CH₃C(O)O(ads) on Ir(211)
functional: rev-vdW-DF2
closest O(ads)–Ir(surf) contact: 2.05 angstrom
maximum C–H bond distance in the adsorbate: 1.10 angstrom
intra-adsorbate C–C bond length: 1.50 angstrom
C–O bond length in the adsorbate: 1.28 angstrom